First-principles data

Zr4CoIr in No. 97 | PBEsol+DMFT | maximum long-time d-shell magnetic moment in the paramagnetic phase 0.183 μ_B | highest instantaneous on-site magnetic moment of the d electrons 1.457 μ_B | mass enhancement m*/m 1.070
LaTaFeSn2 in Cmmm, 2 + 2 superlattice | PBEsol+DMFT | maximum long-time d-shell magnetic moment in the paramagnetic phase 2.277 μ_B | highest instantaneous on-site magnetic moment of the d electrons 2.588 μ_B
LiYbAg2SbP in No. 156, SL with (m, n) = (1, 1) | PET-OMat-S (machine-learned potential) | atomic volume 20 Å3/atom
Ca2MoWO8 in No. 82, SL with (m, n) = (1, 1) | TPSSh | calculated bandgap energy 4.6 eV